a learned potential gives Ga–Ge–As–S glass (15 at.% Ga, 33 at.% Ge, 5 at.% As and 47 at.% S) a mass per unit volume of 3.677 g/cm³, a number density (ρN) of 41.59 atoms/nm³ and a mean coordination number of 3.125.
r²SCAN+rVV10 gives Si-La-B-O-N glass (cation ratio Si:La:B = 50:35:15, N/(N+O) = 0.3) (remark: a learned potential made the glass) a density (d) of 4.298 g/cm³, an E of 101 GPa, an average number of nearest neighbors per cation of 4.92, an avg. bond length of 2.085 angstrom and a formation energy of -2.65 eV per atom.
r²SCAN+rVV10 gives La-Hf-O-N glass (cation ratio La:Hf = 91:9, N/(N+O) = 0.1) (remark: a learned potential made the glass) a density (d) of 6.443 g/cm³, an E of 78.6 GPa, an average number of nearest neighbors per cation of 6.08, an avg. bond length of 2.428 angstrom and a formation energy of -3.42 eV per atom.
r²SCAN+rVV10 gives amorphous Zr71Ti29 oxide (remark: a learned potential made the glass) a density (d) of 5.109 g/cm³, an E of 135 GPa, an average number of nearest neighbors per cation of 6.35, an avg. bond length of 2.083 angstrom and a formation energy of -3.56 eV per atom.
r²SCAN predicts that non-crystalline calcium-titanium-tungsten (70 at.% Ca, 20 at.% Ti and 10 at.% W) (remark: a learned potential made the glass) has a density (d) of 2.646 g/cm³, a mean coordination number of 12.1, an avg. bond length of 3.621 angstrom and a formation energy of 0.254 eV per atom.
r²SCAN predicts that amorphous Fe66B26Nb8 (remark: a learned potential made the glass) has a density (d) of 7.357 g/cm³, a mean coordination number of 11.9, an avg. bond length of 2.469 angstrom and a formation energy of -0.0209 eV per atom.
r²SCAN predicts that non-crystalline Fe–Co–B (39 at.% Fe, 37 at.% Co and 24 at.% B) (remark: a learned potential made the glass) has a density (d) of 7.719 g/cm³, a mean coordination number of 12.1, an avg. bond length of 2.418 angstrom and a formation energy of -0.00512 eV per atom.
r²SCAN+rVV10 predicts that Ti0.61Pb0.39Ox glass (remark: a learned potential made the glass) has a density (d) of 6.033 g/cm³, an E of 60.6 GPa, an average number of nearest neighbors per cation of 5.55, an avg. bond length of 2.172 angstrom and a formation energy of -2.72 eV per atom.
r²SCAN+rVV10 gives Sb–Te–Se glass (25 at.% Sb, 21 at.% Te and 54 at.% Se) (remark: a learned potential made the glass) a density (d) of 5.277 g/cm³, an E of 19.5 GPa, an avg. bond length of 2.653 angstrom and a formation energy of -0.0746 eV per atom.
a learned potential predicts that Si–Sb–Se glass (14 at.% Si, 14 at.% Sb and 72 at.% Se) has a mass per unit volume of 4.125 g/cm³ and a number density (ρN) of 31.92 atoms/nm³.
a learned potential gives amorphous Si70La30 oxide a mass per unit volume of 3.531 g/cm³, a number density (ρN) of 66.66 atoms/nm³ and a coordination number averaged over all cations of 4.871.
r²SCAN+rVV10 gives Zn0.75W0.2Mg0.05Ox glass (remark: a learned potential made the glass) a density (d) of 5.833 g/cm³, an E of 66.2 GPa, an average number of nearest neighbors per cation of 4.42, an avg. bond length of 1.952 angstrom and a formation energy of -1.83 eV per atom.
r²SCAN+rVV10 gives Ge–Sb–Se glass (15 at.% Ge, 15 at.% Sb and 70 at.% Se) (remark: a learned potential made the glass) a density (d) of 4.548 g/cm³, an E of 14.2 GPa, a mean coordination number of 2.50, an avg. bond length of 2.474 angstrom and a formation energy of -0.149 eV per atom.
r²SCAN+rVV10 predicts that amorphous Si64Zn36 oxide (remark: a learned potential made the glass) has a density (d) of 3.067 g/cm³, an E of 62.2 GPa, an average number of nearest neighbors per cation of 3.98, an avg. bond length of 1.747 angstrom and a formation energy of -2.57 eV per atom.
r²SCAN+rVV10 predicts that amorphous Sb32Te68 (remark: a learned potential made the glass) has a density (d) of 5.894 g/cm³, an E of 20.8 GPa, a mean coordination number of 2.62, an avg. bond length of 2.902 angstrom and a formation energy of 0.0176 eV per atom.
r²SCAN predicts that non-crystalline Fe–Co–W–B (48 at.% Fe, 30 at.% Co, 5 at.% W and 17 at.% B) (remark: a learned potential made the glass) has a density (d) of 8.618 g/cm³, a mean coordination number of 12.2, an avg. bond length of 2.479 angstrom and a formation energy of 0.0506 eV per atom.
r²SCAN+rVV10 gives Si0.59La0.21B0.15Zr0.05Ox glass (remark: a learned potential made the glass) a density (d) of 3.333 g/cm³, an E of 59.9 GPa, an average number of nearest neighbors per cation of 4.54, an avg. bond length of 1.913 angstrom and a formation energy of -3.11 eV per atom.
r²SCAN+rVV10 predicts that amorphous La73Si17Hf10 oxide (remark: a learned potential made the glass) has a density (d) of 6.003 g/cm³, an E of 85.4 GPa, an average number of nearest neighbors per cation of 6.19, an avg. bond length of 2.348 angstrom and a formation energy of -3.63 eV per atom.
r²SCAN+rVV10 predicts that Zr0.5Ti0.4Nb0.1Ox glass (remark: a learned potential made the glass) has a density (d) of 4.740 g/cm³, an E of 119 GPa, an average number of nearest neighbors per cation of 6.15, an avg. bond length of 2.047 angstrom and a formation energy of -3.41 eV per atom.
r²SCAN+rVV10 predicts that Ag–Te glass (18 at.% Ag and 82 at.% Te) (remark: a learned potential made the glass) has a density (d) of 6.463 g/cm³, an E of 28.0 GPa, a mean coordination number of 3.36, an avg. bond length of 2.883 angstrom and a formation energy of 0.0770 eV per atom.
r²SCAN+rVV10 gives Ag–Ge–Si–S glass (20 at.% Ag, 19 at.% Ge, 11 at.% Si and 50 at.% S) (remark: a learned potential made the glass) a density (d) of 4.135 g/cm³, an E of 36.1 GPa, a mean coordination number of 3.64, an avg. bond length of 2.446 angstrom and a formation energy of -0.301 eV per atom.
r²SCAN+rVV10 predicts that As–Te–Se–S glass (5 at.% As, 20 at.% Te, 5 at.% Se and 70 at.% S) (remark: a learned potential made the glass) has a density (d) of 3.201 g/cm³, an E of 12.4 GPa, a mean coordination number of 2.11, an avg. bond length of 2.282 angstrom and a formation energy of 0.106 eV per atom.
r²SCAN+rVV10 gives Hf-Sc-O-N glass (cation ratio Hf:Sc = 67:33, N/(N+O) = 0.34) (remark: a learned potential made the glass) a density (d) of 8.107 g/cm³, an E of 160 GPa, an average number of nearest neighbors per cation of 5.89, an avg. bond length of 2.130 angstrom and a formation energy of -3.04 eV per atom.
r²SCAN+rVV10 predicts that amorphous La50Ti38Zr12 oxide (remark: a learned potential made the glass) has a density (d) of 5.408 g/cm³, an E of 96.5 GPa, an average number of nearest neighbors per cation of 6.44, an avg. bond length of 2.282 angstrom and a formation energy of -3.62 eV per atom.
r²SCAN+rVV10 predicts that TiWZrOx glass (Ti:W:Zr = 85:8:7) (remark: a learned potential made the glass) has a density (d) of 4.377 g/cm³, an E of 112 GPa, an average number of nearest neighbors per cation of 5.62, an avg. bond length of 1.942 angstrom and a formation energy of -3.20 eV per atom.
a learned potential gives Si0.45La0.36Al0.19Ox glass a mass per unit volume of 4.016 g/cm³, a number density (ρN) of 69.12 atoms/nm³ and a coordination number averaged over all cations of 5.191.
r²SCAN+rVV10 gives amorphous Sb50Si20Te30 (remark: a learned potential made the glass) a density (d) of 5.452 g/cm³, an E of 30.2 GPa, a mean coordination number of 3.00, an avg. bond length of 2.748 angstrom and a formation energy of 0.0919 eV per atom.
r²SCAN gives non-crystalline Ni–Co–Fe–B (40 at.% Ni, 29 at.% Co, 18 at.% Fe and 13 at.% B) (remark: a learned potential made the glass) a density (d) of 8.341 g/cm³, a mean coordination number of 12.1, an avg. bond length of 2.440 angstrom and a formation energy of 0.0253 eV per atom.
r²SCAN+rVV10 gives silicon germanium oxide glass (Ge/(Si+Ge) = 0.21) (remark: a learned potential made the glass) a density (d) of 2.509 g/cm³, an E of 59.2 GPa, an average number of nearest neighbors per cation of 4.01, an avg. bond length of 1.647 angstrom and a formation energy of -2.70 eV per atom.
r²SCAN+rVV10 predicts that Si-B-O-N glass (cation ratio Si:B = 54:46, N/(N+O) = 0.38) (remark: a learned potential made the glass) has a density (d) of 2.254 g/cm³, an E of 81.2 GPa, an average number of nearest neighbors per cation of 3.46, an avg. bond length of 1.571 angstrom and a formation energy of -2.00 eV per atom.
r²SCAN+rVV10 predicts that Si–Te–Se glass (5 at.% Si, 49 at.% Te and 46 at.% Se) (remark: a learned potential made the glass) has a density (d) of 4.967 g/cm³, an E of 14.7 GPa, a mean coordination number of 2.22, an avg. bond length of 2.578 angstrom and a formation energy of 0.0285 eV per atom.
a learned potential predicts that Mg0.65Si0.35Ox glass has a mass per unit volume of 2.784 g/cm³, a number density (ρN) of 83.43 atoms/nm³ and a coordination number averaged over all cations of 4.575.